Computed values

Task: estimate the optB88-vdW result for orthorhombic Li2Na2Cs4TeSe3 (Fmm2, No. 42) (remark: doubtful: it includes the strain energy of another functional's geometry).
Answer: alloy formation enthalpy from the P-4m2 parent compounds Cs2NaLiTe2 and Cs2NaLiSe2 8.251 meV atom⁻¹